DFT results

Compound & Symmetry & System & Method & Remark & Result \\
\hline
low-density non-crystalline InGaZnO$_{4}$ (mass density 5.53 g/cm³) & - & O atom (bonded to 1 In and 2 Ga at 1.83 to 2.20 Å), defect-free, melt-quenched sample 5 & LAK on r2SCAN geometries & such values missed their lab check; a learned potential made the glass & quadrupole coupling C_Q of ¹⁷O 5.35 MHz \\
isolated Ni⁰–Au⁰ atom pair & - & state: lowest found, energy reference: free atoms & scalar-relativistic PBE0 & not checked against measurements & interaction energy (0.8 Å apart) 445.5 eV; interaction energy (0.9 Å apart) 267.5 eV; interaction energy (1 Å apart) 165.4 eV; interaction energy (1.1 Å apart) 103.9 eV; interaction energy (1.2 Å apart) 65.70 eV; interaction energy (1.3 Å apart) 41.48 eV \\
dissociation of adsorbed CH$_{3}$CH(CH)NCHCNC(CH$_{2}$)CH$_{2}$ into adsorbed CH$_{3}$CH(C)NCHCNC(CH$_{2}$)CH$_{2}$ and H on Ni(111) & - & - & optB88-vdW//rev-vdW-DF2 & the same calculation in rev-vdW-DF2 missed its lab check & activation barrier from the adsorbed reactant 0.63 eV \\
reaction MoF$_{2}$* + H* → MoF* + HF* on the Mo(321) surface & - & - & harmonic transition-state theory on optB88-vdW//rev-vdW-DF2 & the same calculation in rev-vdW-DF2 missed its lab check on barriers; the path may rise further; only an estimate, as no saddle converged & log10 of the forward rate constant in s⁻¹ (200 °C, per site at unit coverages) -10.1; log10 of the forward rate constant in s⁻¹ (300 °C, per site at unit coverages) -6.2; log10 of the forward rate constant in s⁻¹ (400 °C, per site at unit coverages) -3.4; log10 of the backward rate constant in s⁻¹ (300 °C, per site at unit coverages) 6.4 \\
bare Ru(0001) surface & - & reaction HfI4 → HfI3* + I* at a full inhibitor layer of ethanol (bound by EtOH → C2H5O* + ½ H2; 5.7 per nm²), less one molecule per cell,, 1.57 nm² of surface per supercell & rev-vdW-DF2//r2SCAN+rVV10 & not checked against measurements; the inhibitors move aside, over an unknown barrier; the top may be a constrained point on the way into the layer & transition-state energy (relative to the separated reactants) -0.39 eV; shift of the transition-state energy by the inhibitor (inhibited less uninhibited surface, each at its best site) 4.55 eV \\
AlN (wurtzite), Sc content 8.33% of cation sites & - & fully relaxed, single Al$_{44}$Sc$_{4}$N$_{48}$ SQS, single domain & r2SCAN+rVV10 & - & clamped-ion piezoelectric constant e33 -0.46 C/m²; internal-strain part of the piezoelectric constant e33 2.21 C/m²; clamped-ion elastic constant C33 442 GPa \\
polar o-phase (Pca21) HfO$_{2}$ (100) film with 6 layers of metal ions and vacuum on both sides & - & top and bottom surfaces each with 1 adsorbed NH$_{3}$ per 25 Å² cell, polar direction c & HSE06 on r2SCAN+rVV10 geometries & not checked against measurements; sensitive to the arrangement of H & magnitude of the difference between its faces' vacuum levels 1.23 eV; change in ionisation energy from the bare film (from the bulk band edge, mean of both faces) -1.94 eV \\
CH$_{3}$NH$_{2}$ on Mo/N-terminated β-Mo$_{2}$N(001) & - & - & optB88-vdW//rev-vdW-DF2 & the same calculation in rev-vdW-DF2 missed its lab check & adsorption energy (negative if bound) -1.51 eV; formation energy (against CH4(g), NH3(g) and H2(g)) -0.48 eV \\
Pd interstitial impurity inside a free-standing trigonal-prismatic (2H) WSe$_{2}$ monolayer & - & - & rev-vdW-DF2 & the same atoms are lower as another defect; such values missed their lab check & transition level above valence band (+2/+1) -0.44 eV; transition level below conduction band (+2/+1) 2.04 eV; transition level relative to the vacuum level (+2/+1) -5.76 eV; transition level above valence band (+1/0) 0.23 eV; transition level below conduction band (+1/0) 1.37 eV; transition level relative to the vacuum level (+1/0) -5.08 eV \\
rock-salt SnAs & No. 225 & (110) single crystal, transport along [1$\bar{1}$0], fully diffuse surface scattering (p = 0) & r2SCAN + a Boltzmann size-effect model & not checked against measurements; its bulk resistivity comes from a calculation that missed its lab check; the phonons aren't converged & thin-film resistivity at 295 K (5 nm thick) 25.6 μΩ cm; thin-film resistivity at 295 K (10 nm thick) 17.3 μΩ cm; thin-film resistivity at 295 K (20 nm thick) 13.0 μΩ cm \\
amorphous SiOCN with 11 at.% H (Si$_{40}$O$_{40}$N$_{18}$C$_{10}$H$_{14}$ model) & - & reaction Si-C + H2O → Si-OH + H-C of one molecule with one Si-C bond, one bond selected for low E$_{TS}$, r = 1.98 Å, θ(Si–C–X) = 101°/102°/140°, nearest neighbors of attacked Si: 3 O and 1 C, of leaving C: 2 H and 2 Si & r2SCAN+rVV10 & not checked against measurements; the glass is a bond-switching model & energy of the molecule beside the bond before it reacts (relative to the free gas and the empty glass) 0.10 eV \\
gaseous MoO(OH)2 & - & name: dihydroxooxomolybdenum & r2SCAN-D4//ωB97X-D3(BJ) & not checked against measurements & anion vertical detachment energy 1.32 eV \\
α-Al2O3 & R-3c & interstitial Mg & r²SCAN & a lower state may be missing & unpaired electrons (charge +2) 0.0; unpaired electrons (charge +1) 1 \\
wurtzite AlN & P63mc & As on N's site, charge +3, spin 1/2, about C1 symmetry, nucleus: Al with 4 N at 1.87 to 1.97 Å, 3.13 Å from the atom with the most spin & PBEsol on HSE06 geometries & the isotropic part lacks core polarization & isotropic ²⁷Al hyperfine coupling a 11.1 MHz; axial ²⁷Al hyperfine coupling b (A∥ = a + 2b) 1.32 MHz \\
gaseous H2O2 & - & name: hydrogen peroxide & B2GP-PLYP-D3(BJ)//ωB97X-D3(BJ) & not checked against measurements & adiabatic electron affinity (the anion is rearranged) 1.26 eV \\
Si(100)-(2×1), with one H on each dimer atom versus amorphous SiO2 with 4.1 OH per nm² & - & initial uptake of SiH3Cl with no inhibitor, precursor at 10 Pa & transition-state theory on r2SCAN+rVV10 (no better than guessing on published processes) & this method missed its lab check on sticking probabilities; first steps on ideal surfaces, not a film's selectivity; one patch of a glass that a learned potential made; the slab has a lower form; this approach missed its lab check on selectivity & log10 of the uptake rate on H-terminated Si over that on SiO2 (400 °C) -7.0; log10 of the uptake rate on H-terminated Si over that on SiO2 (500 °C) -5.9; log10 of the uptake rate on H-terminated Si over that on SiO2 (600 °C) -5.0 \\
Al$_{0.67}$Sc$_{0.33}$N (wurtzite), Y content 16.7% of cation sites & - & stress-free, Al$_{24}$Sc$_{16}$Y$_{8}$N$_{48}$ SQS supercell, one configuration & r²SCAN & not checked against measurements & lattice constant a 3.404 Å; lattice constant c 5.038 Å \\
bare Cu(111) surface & - & reaction Ru(tmm)(CO)3 → Ru(tmm)(CO)2* + CO* (Ru(tmm)(CO)3 = tricarbonyl(trimethylenemethane)ruthenium) at a full inhibitor layer of benzotriazole (bound by benzotriazole → C6H4N3* + ½ H2; 4.7 per nm²), less one molecule per cell,, surface cell area 1.48 nm², p = 10 Pa & transition-state theory on r2SCAN+rVV10 & not checked against measurements; the inhibitors move aside, over an unknown barrier; with estimated vibrations & log10 of the prefactor of the reaction from the adsorbed state in s⁻¹ (250 °C) 13.0; log10 of the rate constant of the reaction from the adsorbed state in s⁻¹ (250 °C) -3.4 \\
rutile GeO$_{2}$ & - & sodium dopant on a germanium site & r2SCAN with HSE06 band edges & a further charge may be stable & highest stable charge -1 e; lowest stable charge -3 e \\
Si & No. 227 & Si vacancy at the Lomer edge dislocation, Burgers vector 1/2⟨110⟩, line along ⟨110⟩, glide plane (001), core structure: 5/7 ring, one defect per 15.4 Å of line & HSE06 on r2SCAN geometries & not checked against measurements; the crystal between the cell's cores is strongly sheared & most stable charge state (at the core, Fermi level at mid-gap) 0.00 e; most stable charge state (in the bulk, Fermi level at mid-gap) 0.00 e; transition level above the bulk valence band (+2/+1, in the bulk) 0.08 eV; transition level above the bulk valence band (+1/0, in the bulk) 0.12 eV; transition level above the bulk valence band (0/-1, in the bulk) 0.79 eV; transition level above the bulk valence band (-1/-2, in the bulk) 0.94 eV \\
clean GaAs(001)-β2(2×4) & - & reaction HCl(g) → Cl* + H* (dissociative adsorption) at the two atoms of one dimer (bare As and bare As), top dimer, 2.55 nm² surface cell & HSE06-D3(BJ)//r2SCAN+rVV10 & not checked against measurements & adsorption energy before reaction (negative if bound) -0.37 eV; reaction energy (from the separated reactants to the product) 0.54 eV \\
gas-phase dissociative ionization e⁻ + Me2S → CH3SCH2⁺ + H + 2 e⁻ & - & parent molecule: dimethyl sulfide & r2SCAN-D4//ωB97X-D3(BJ) & not checked against measurements & thermochemical threshold energy at 0 K 10.86 eV \\
atomic N adsorbed on Si-terminated ZrSi2(021) (axes c < a < b) & - & - & rev-vdW-DF2 & this method missed its lab check & formation energy (against NH3(g) and H2(g)) -0.39 eV \\
isolated Be⁰–Hf⁰ atom pair & - & state: lowest found, energy reference: free atoms & scalar-relativistic CCSD(T) & not checked against measurements & interaction energy (0.45 Å apart) 632.3 eV; interaction energy (0.5 Å apart) 460.7 eV; interaction energy (0.6 Å apart) 260.2 eV \\